First-principles data

Compound, Space group, System, Method, Heat of solution of Se [eV], Heat of solution of Se at saturation [eV], Change of volume by one atom of Se [Å³]
Co1 Ga1 Ge2, Cmcm, dilute limit of Se doping, r2SCAN, 0.67, 1.85, 6.3